1. LiGaGeO4 [R-3]: DFT-r2SCAN bulk over shear modulus 2.34, longitudinal sound speed 5.64 km/s, transverse sound speed 2.94 km/s, mean sound speed 3.29 km/s, Debye temperature 423 K, minimum lattice thermal conductivity 1.2 W/(m K)